First-principles data

[transition-state theory on r2SCAN+rVV10] clean (110) surface of tungsten, reaction Ru(EtCp)2 → C14H17Ru* + H* (by C-H scission; Ru(EtCp)2 = bis(ethylcyclopentadienyl)ruthenium) at a full inhibitor layer of bis(dimethylamino)dimethylsilane (bound by SiMe2(NMe2)2 → SiC4H12N* + C2H6N*; 1.3 per nm²), less one molecule per cell,, 1.48 nm² slab cell, gas phase at 10 Pa (remark: not checked against measurements; with estimated vibrations): Arrhenius activation energy referenced to the adsorbed state at 250 °C = 0.55 eV, lg(A/s⁻¹) for the forward reaction of the adsorbed reactant, T = 250 °C = 13.1, log10 k_fwd (k_fwd in s⁻¹, adsorbed reactant) at 250 °C = 7.8, decadic logarithm of the reverse reaction rate constant, k in s⁻¹, at 250 °C = 3.7, log10 of the reactive uptake coefficient at 250 °C = 0.0
[transition-state theory on r2SCAN+rVV10] bare Cu(111), reaction [C4H10O3P]* + MoO2Cl2 → Cl* + [C4H10O3P]MoO2Cl* at a full inhibitor layer of butylphosphonic acid (bound by BuPO3H2 → PC4H10O3* + ½ H2; 5.4 per nm²), less one molecule per cell,, 1.48 nm² cell, gas at 10 Pa (remark: not checked against measurements; from a constrained structure, not a true saddle; the reference layer relaxed to a lower form; the top may be a constrained point on the way into the layer; with estimated vibrations): Arrhenius activation energy referenced to the adsorbed state at 400 °C = 0.47 eV, lg(A/s⁻¹) for the forward reaction of the adsorbed reactant, T = 400 °C = 12.2, log10 k_fwd (k_fwd in s⁻¹, adsorbed reactant) at 400 °C = 8.7, decadic logarithm of the reverse reaction rate constant, k in s⁻¹, at 400 °C = 5.6, log10 of forward reaction events per site per second at 400 °C, disregarding the reverse reaction = -0.6
[transition-state theory on optB88-vdW//r2SCAN+rVV10] amorphous SiO2 surface with an OH density of 4.1 nm⁻², reaction O-H* + Ge2H6 → O-GeH2(GeH3)* + H2, 1.45 nm² slab cell, gas phase at 10 Pa (remark: r2SCAN+rVV10 missed its lab check on sticking probabilities; one patch of a glass that a learned potential made; the slab has a lower form): Arrhenius activation energy referenced to the adsorbed state at 250 °C = 1.61 eV, log10 k_fwd (k_fwd in s⁻¹, adsorbed reactant) at 250 °C = -3.8, decadic logarithm of the reverse reaction rate constant, k in s⁻¹, at 250 °C = -5.4, log10 of the reactive uptake coefficient at 250 °C = -13.6
[transition-state theory on rev-vdW-DF2//r2SCAN+rVV10] amorphous Si3N4 surface with 4.3 NH2 nm⁻² and 4.3 NH nm⁻², reaction [C5H7O2]* + Mo(NtBu)2(NMe2)2 → NMe2* + [C5H7O2]Mo(NtBu)2(NMe2) (Mo(NtBu)2(NMe2)2 = bis(tert-butylimido)bis(dimethylamido)molybdenum) at a full inhibitor layer of acetylacetone (enol) (bound by Hacac + NH2* → C5H7O2* + NH3; 3.4 per nm²), 1.16 nm² slab cell, gas phase at 10 Pa (remark: not checked against measurements; crowded by its periodic images; from a constrained structure, not a true saddle; its edge-sharing tetrahedra may be unusually reactive; one patch of a glass that a learned potential made; the slab has a lower form; with estimated vibrations): Arrhenius activation energy referenced to the adsorbed state at 250 °C = 5.69 eV, log10 k_fwd (k_fwd in s⁻¹, adsorbed reactant) at 250 °C = -44.1
[transition-state theory on r2SCAN+rVV10] clean (0001) surface of ruthenium, reaction Ru(EtCp)(dmpd) → C14H19Ru* + H* (by C-H scission; Ru(EtCp)(dmpd) = (2,4-dimethylpentadienyl)(ethylcyclopentadienyl)ruthenium) at a full inhibitor layer of aniline (bound by aniline → C6H6N* + ½ H2; 1.9 per nm²), 1.57 nm² slab cell, gas phase at 10 Pa (remark: not checked against measurements; with estimated vibrations): Arrhenius activation energy referenced to the adsorbed state at 250 °C = 0.16 eV, lg(A/s⁻¹) for the forward reaction of the adsorbed reactant, T = 250 °C = 14.0, log10 k_fwd (k_fwd in s⁻¹, adsorbed reactant) at 250 °C = 12.5, decadic logarithm of the reverse reaction rate constant, k in s⁻¹, at 250 °C = 6.3, log10 of the reactive uptake coefficient at 250 °C = 0.0
[transition-state theory on r2SCAN+rVV10] amorphous Al2O3 surface with an OH density of 7.2 nm⁻², reaction O-H* + MoCl5 → O-MoCl4* + HCl at a full inhibitor layer of acetic acid (bound by AcOH + OH* → C2H3O2* + H2O; 5.4 per nm²), less one molecule per cell,, 1.11 nm² slab cell, gas phase at 10 Pa (remark: not checked against measurements; a surface atom is drawn up, over an unknown barrier; from a constrained structure, not a true saddle; one patch of a glass that a learned potential made; the reference layer relaxed to a lower form; the slab has a lower form; the top may be a constrained point on the way into the layer; with estimated vibrations): Arrhenius activation energy referenced to the adsorbed state at 400 °C = 2.40 eV, lg(A/s⁻¹) for the forward reaction of the adsorbed reactant, T = 400 °C = 13.2, log10 k_fwd (k_fwd in s⁻¹, adsorbed reactant) at 400 °C = -4.8, decadic logarithm of the reverse reaction rate constant, k in s⁻¹, at 400 °C = 0.3, log10 of the reactive uptake coefficient at 400 °C = -15.5
[transition-state theory on rev-vdW-DF2//r2SCAN+rVV10] bare TiN(100), reaction Si(nPr)Cl3 → Si(nPr)Cl2* + Cl* (Si(nPr)Cl3 = trichloro(propyl)silane), 1.16 nm² cell, gas at 10 Pa (remark: this method missed its lab check on sticking probabilities): Arrhenius activation energy referenced to the adsorbed state at 250 °C = 0.17 eV, log10 k_fwd (k_fwd in s⁻¹, adsorbed reactant) at 250 °C = 11.3, decadic logarithm of the reverse reaction rate constant, k in s⁻¹, at 250 °C = 9.4, log10 of forward reaction events per site per second at 250 °C, disregarding the reverse reaction = 4.2
[transition-state theory on r2SCAN+rVV10] OH-terminated monoclinic HfO2(-111) (2.3 terminal and 2.3 bridging OH nm⁻²), reaction O-H* + HfCl4 → O-HfCl3* + HCl, 1.31 nm² slab cell, gas phase at 10 Pa (remark: this method missed its lab check on sticking probabilities; the saddle may be that of another motion; with estimated vibrations): Arrhenius activation energy referenced to the adsorbed state at 250 °C = 0.52 eV, lg(A/s⁻¹) for the forward reaction of the adsorbed reactant, T = 250 °C = 12.4, log10 k_fwd (k_fwd in s⁻¹, adsorbed reactant) at 250 °C = 7.4, decadic logarithm of the reverse reaction rate constant, k in s⁻¹, at 250 °C = 12.7, log10 of the reactive uptake coefficient at 250 °C = 0.0